CuC10N2H6I4Br2 (P-1) by r2SCAN+rVV10 => elastic constant (C45) -2.7 GPa, elastic constant (C46) -3.2 GPa, elastic constant (C56) 3.0 GPa
PtSi2Zr2 (No. 71) by r²SCAN => elastic constant (C44) 124 GPa, elastic constant (C55) 101 GPa, elastic constant (C66) 110 GPa
CaMgSi2 (Pnma) by r²SCAN => elastic constant (C11) 113 GPa, elastic constant (C12) 31.3 GPa, elastic constant (C13) 32.2 GPa, elastic constant (C22) 112 GPa, elastic constant (C23) 32.8 GPa, elastic constant (C33) 101 GPa
Bi2GaMnO6 (No. 1) by r2SCAN+U => elastic constant (C45) -0.7 GPa, elastic constant (C46) 4.1 GPa, elastic constant (C56) 5.0 GPa
In3Pt2SnSr2 (No. 8) by r²SCAN => elastic constant (C11) 75.3 GPa, elastic constant (C12) 41.4 GPa, elastic constant (C13) 30.7 GPa, elastic constant (C22) 125 GPa, elastic constant (C23) 64.9 GPa, elastic constant (C33) 96.3 GPa
LaNi4Si2 (No. 140) by r²SCAN => elastic constant (C11) 249 GPa, elastic constant (C12) 91.9 GPa, elastic constant (C13) 129 GPa, elastic constant (C33) 245 GPa, elastic constant (C44) 33.9 GPa, elastic constant (C66) 28.8 GPa
AuCaSi (No. 44) by r²SCAN => elastic constant (C44) 49.4 GPa, elastic constant (C55) 64.7 GPa, elastic constant (C66) 43.3 GPa
alpha-CdP2 by r²SCAN => elastic constant (C11) 107 GPa, elastic constant (C12) 47.3 GPa, elastic constant (C13) 44.2 GPa, elastic constant (C22) 91.4 GPa, elastic constant (C23) 45.0 GPa, elastic constant (C33) 88.7 GPa
CaO4SiSr (No. 11) by r²SCAN => elastic constant (C11) 148 GPa, elastic constant (C12) 34.8 GPa, elastic constant (C13) 65.6 GPa, elastic constant (C22) 105 GPa, elastic constant (C23) 42.4 GPa, elastic constant (C33) 181 GPa
hexagonal Si2W by r²SCAN => elastic constant (C11) 466 GPa, elastic constant (C12) 82.7 GPa, elastic constant (C13) 150 GPa, elastic constant (C33) 449 GPa, elastic constant (C44) 156 GPa
CuPtRhSc (No. 47) by r²SCAN => elastic constant (C44) 111 GPa, elastic constant (C55) 96.2 GPa, elastic constant (C66) 89.5 GPa
C10H30N4NiO6 (No. 2) by r2SCAN+rVV10 => elastic constant (C24) 1.9 GPa, elastic constant (C25) -0.5 GPa, elastic constant (C26) 0.1 GPa, elastic constant (C34) -1.5 GPa, elastic constant (C35) -1.7 GPa, elastic constant (C36) -2.2 GPa
Co3Fe3Si2 (No. 47) by r²SCAN => elastic constant (C11) 411 GPa, elastic constant (C12) 100 GPa, elastic constant (C13) 180 GPa, elastic constant (C22) 421 GPa, elastic constant (C23) 170 GPa, elastic constant (C33) 302 GPa
α-AlH6Na3 by r²SCAN => elastic constant (C44) 26.2 GPa, elastic constant (C55) 24.7 GPa, elastic constant (C66) 19.7 GPa, elastic constant (C15) 2.0 GPa, elastic constant (C25) 5.4 GPa, elastic constant (C35) -8.1 GPa
RhTa4W (No. 123) by r²SCAN => elastic constant (C11) 326 GPa, elastic constant (C12) 231 GPa, elastic constant (C13) 181 GPa, elastic constant (C33) 326 GPa, elastic constant (C44) 85.6 GPa, elastic constant (C66) 80.1 GPa
NbN (P-62m) by r²SCAN => elastic constant (C11) 516 GPa, elastic constant (C12) 209 GPa, elastic constant (C13) 153 GPa, elastic constant (C33) 640 GPa, elastic constant (C44) 179 GPa
Ce (No. 63) by r²SCAN => elastic constant (C44) 36.3 GPa, elastic constant (C55) 38.8 GPa, elastic constant (C66) 39.3 GPa
La3O9Re2 (No. 2) by r²SCAN => elastic constant (C44) 61.3 GPa, elastic constant (C55) 67.9 GPa, elastic constant (C66) 64.5 GPa, elastic constant (C14) -9.4 GPa, elastic constant (C15) -1.4 GPa, elastic constant (C16) 1.4 GPa
C12H10ClFN2O2 (No. 2) by r2SCAN+rVV10 => elastic constant (C45) -0.2 GPa, elastic constant (C46) -0.3 GPa, elastic constant (C56) -1.6 GPa
BaFPRu (No. 129) by r²SCAN => elastic constant (C11) 164 GPa, elastic constant (C12) 72.8 GPa, elastic constant (C13) 56.7 GPa, elastic constant (C33) 116 GPa, elastic constant (C44) 37.3 GPa, elastic constant (C66) 74.8 GPa
C8H9F2N3O4 (No. 4) by r2SCAN+rVV10 => elastic constant (C11) 20.0 GPa, elastic constant (C12) 10.1 GPa, elastic constant (C13) 15.7 GPa, elastic constant (C22) 28.6 GPa, elastic constant (C23) 17.2 GPa, elastic constant (C33) 47.1 GPa
La4P2STe (No. 10) by r2SCAN+rVV10 => elastic constant (C44) 58.9 GPa, elastic constant (C55) 59.5 GPa, elastic constant (C66) 44.6 GPa, elastic constant (C15) -24.0 GPa, elastic constant (C25) 23.5 GPa, elastic constant (C35) 0.8 GPa
AlCuF6K (No. 62) by r²SCAN (remark: elastically unstable) => elastic constant (C11) 99.3 GPa, elastic constant (C12) 24.2 GPa, elastic constant (C13) 26.6 GPa, elastic constant (C22) 138 GPa, elastic constant (C23) 32.4 GPa, elastic constant (C33) 92.4 GPa
NaCl-type HgTe by r2SCAN+rVV10 => elastic constant (C11) 90.8 GPa, elastic constant (C12) 42.6 GPa, elastic constant (C44) 16.5 GPa